Calculated properties

non-crystalline In2O3, In atom (bonded to 6 O; 3.44 Å from the defect) at an O vacancy holding one H (charge +1; as H on metal; the missing O was bonded to 3 In; nearest metals In at 2.1 Å, In at 2.2 Å, In at 2.3 Å, In at 3.1 Å and In at 3.2 Å) / r²SCAN (remark: not checked against measurements; a learned potential made the glass; without the cell's charged background, about 0.2 eV higher per unit of positive charge; with the core hole its sign may differ) / initial-state contribution to the In 1s binding energy shift from the average over In atoms in the defect-free film: 0.11 eV / initial-state ΔBE(In 1s) vs. the same atom without the defect: 0.00 eV
α-cristobalite SiO2(101) with a single-silanol density of 4.9 nm⁻², band of the Si-O stretch of O bonded to La and Si (the higher in wavenumber of 2 such; one mode per cell) at the reacting site after the step La-O-H* + Hf(NMe2)4 → La-O-Hf(NMe2)3* + HNMe2 (earlier: LaCp3 binds at O-H and loses Cp as CpH, then H2O replaces the grafted group's Cp with OH, releasing CpH (twice)), simulation cell of 1.6 nm² / r²SCAN+rVV10 (remark: not checked against measurements; other bonds also changed, which the equation doesn't show; the product may have lower forms) / infrared intensity per cell for polarization perpendicular to the surface: 210 km/mol
thermal ALD of CuAl2 on Al/Cu-terminated θ-CuAl2(101) from Cu(hfac)(vtms), then Al(CH3)3, doses: 10 Pa for 2 s then 100 Pa for 10 s, with 5 s purges, hfac: hexafluoroacetylacetonate, vtms: vinyltrimethylsilane, SiC5H12 / a mean-field microkinetic model on rev-vdW-DF2 (worse than guessing on published processes) (remark: this model missed its lab check; the precursor already loosens a ligand as it lands; the model has no sink for the precursor's carbon, so any that stays limits growth; saturation is unsure, as dense layers rebuild the surface; no growth of CuAl2, with solid AlF3 favoured; that may be false, as this functional puts deposition too far uphill) / net growth per cycle (GPC) of Al at 100 °C: 0.00 atoms/nm² / net growth per cycle (GPC) of Cu at 100 °C: 0.00 atoms/nm²
a-In–Ga–Zn–O with cation ratio In:Ga:Zn = 2:3:1, O atom (bonded to 2 In and 1 Ga; 2.47 Å from the defect) at interstitial H (charge -1; as H on metal; nearest metals Zn at 1.7 Å, Ga at 2.0 Å, In at 2.2 Å, In at 2.3 Å and Zn at 2.9 Å) / LAK on r²SCAN geometries (remark: such values missed their lab check; a learned potential made the glass; usually not the lowest form at this charge) / ¹⁷O quadrupole coupling constant (C_Q): 4.65 MHz
6-cation-layer free-standing (10-10) slab of hexagonal wurtzite ZnO (P63mc), 2×1 cell, bare, 1 Ga on Zn sites and 1 N on O sites per 34 Å² cell, dopants in the second cation layer / LDA on r²SCAN+rVV10 geometries (remark: not checked against measurements) / solution energy (taking up β-Ga2O3 and NH3 and giving off wurtzite ZnO and H2O): 1.310 eV per Ga / doping-induced change in the vacuum level difference (dopant-side surface minus opposite surface): -0.14 eV
bare Ir(111) substrate, ordered monolayer of the alkyne C10H18 (R-C≡CH → RCC* + ½ H2, R = octyl), 3.93 molecules/nm², 1 per cell / optB88-vdW on rev-vdW-DF2 geometries (remark: this kind of calculation missed its lab check; such changes were mostly too negative; noisy by about 0.05 eV) / WF shift vs. uncoated substrate: -1.84 eV
W (Im-3m), ordered alloy with Al substituting for 1 of 16 W atoms, uncharged W15Al ordered cell, symmetry Pm-3m, pulled along [100] under uniaxial stress / RPBE (remark: not checked against measurements; earlier instabilities weren't tested) / theoretical tensile strength, taken at the first true-stress peak: 23.5 GPa / engineering tensile strain at peak stress: 13.9 % / relative change in theoretical tensile strength σth vs. the pure host: -14.4 %
HfO2/nitrided SiO2 bilayer on a (001)-oriented silicon substrate, Hf atom (bonded to 7 O at 2.02 to 2.55 Å; 1.9 Å into the amorphous HfO2 from the SiO2/HfO2 interface nearest the channel's upper face) in a stack / r²SCAN ΔSCF on HSE06 geometries (remark: atoms' shifts narrowly missed their lab check; one small model of the interface; a final state kept from drawing electrons into an empty level; the frozen core made Hf's shifts 21% too large in test molecules) / Hf 4f CLS vs. mean BE inside a-HfO2: 0.38 eV